Calculated properties

monoclinic Fe3Al4 (#12) by HSE -> density of states within about 0.4 eV of the Fermi level 0.214 states/eV per atom, spin polarisation near the Fermi level -17.40 %, largest spin moment on one atom 2.714 μB
Y2CuAl3 (Cm) by GGA-PBEsol -> calculated band gap 0.0 eV